Calculated properties

At the r2SCAN meta-GGA level, an O atom (bonded to 4 Zn at 1.94 to 2.05 Å) in low-density a-InGaZnO4 model with ρ = 4.75 g·cm⁻³ (quenched, defect-free, sample ID 4) (remark: such values missed their lab check; a learned potential made the glass) shows a quadrupole coupling C_Q of ¹⁷O of -2.43 MHz and a field-gradient asymmetry η of 0.15.
At the r2SCAN+rVV10 on rescaled r2SCAN geometries level, oxygen trapped by the titanium vacancy in TiSi2 (Cmcm) (remark: not checked against measurements) shows a log10 of the vacancies per host atom needed to trap half of the O (100 °C) of -15.1, a log10 of the vacancies per host atom needed to trap half of the O (400 °C) of -8.7 and a log10 of the vacancies per host atom needed to trap half of the O (800 °C) of -5.8.
At the r2SCAN meta-GGA level, Al2O3 (R-3c) (corundum structure, (0001)[1-100] shear, all other stress components relaxed) shows a shear modulus (at small strain) of 151 GPa.
At the RPBE//rev-vdW-DF2 level, C2H5* → C2H4* + H* on Mo(110) (remark: not checked against measurements) shows a reaction energy (each species adsorbed separately) of -0.42 eV.
According to r2SCAN+rVV10//rev-vdW-DF2, the reaction MoHCp2* → MoH(Cp)* + (Cp)* on Si-terminated hexagonal MoSi2(10-11) (remark: this method puts whole depositions too far uphill; the surface itself rearranges) has a reaction energy (each species adsorbed separately) of -0.64 eV.
At the r2SCAN+rVV10 level, the reaction RuCp2 → C10H9Ru* + H* (by C-H scission; RuCp2 = bis(cyclopentadienyl)ruthenium) at a full inhibitor layer of acetylacetone (enol) (bound by Hacac → C5H7O2* + ½ H2; 2.5 per nm²), less one molecule per cell, on clean Ru(0001) surface (1.57 nm² surface unit cell) shows a reacting C-H distance at the transition state of 1.58 Å, a reacting H-Ru distance at the transition state of 1.65 Å and a reacting C-Ru distance at the transition state of 2.10 Å.
At the rev-vdW-DF2 level, Au_Pt in free-standing monolayer 1T-PtSe2 shows a most stable charge with Fermi level in mid gap of 0.00 e.
At the HSE06 hybrid DFT level, an iron interstitial defect (Fe_i) in AlN (charge state +1, 3 unpaired electrons) shows an on-site force constant of Fe (softest direction) of 12.5 eV/Å², an on-site force constant of Fe (intermediate direction) of 19.9 eV/Å² and an on-site force constant of Fe (stiffest direction) of 19.9 eV/Å².
At the HSE06 hybrid DFT level, cubic Laves phase LaNi2 (r2SCAN-relaxed structure) shows a mean Fermi velocity of 5.83 ×10⁵ m/s.
According to optB88-vdW//rev-vdW-DF2, the reaction Ti(CH3CH(CH3)O)* + H* → Ti* + CH3CH(CH3)OH* on N/Ti-terminated TiN(100) (remark: the same calculation in rev-vdW-DF2 missed its lab check; the saddle is only one stage's, and another may be higher; DFT didn't follow the whole path) has an activation barrier from the separately adsorbed reactants of 1.54 eV.
At the r2SCAN+rVV10//rev-vdW-DF2 level, adsorbed CHCHCC on the Si-terminated (011) facet of PtSi (axes chosen so that b < a < c) (remark: the same calculation in rev-vdW-DF2 missed its lab check) shows a formation energy (against CH4(g) and H2(g)) of 6.12 eV.
At the RPBE on r2SCAN+rVV10 geometries level, 1T-SnS2 monolayer, free-standing, with adjacent upper-face and lower-face S vacancies at minimum separation and one Au atom (remark: not checked against measurements; leaving the opening costs more) shows a barrier to pass through the sheet from where it lands of 0.94 eV.